DFT results

PBEsol+SOC run on PuIn (P4/mmm), (110) surface, 11.0 Å film finished: work function = 3.74 eV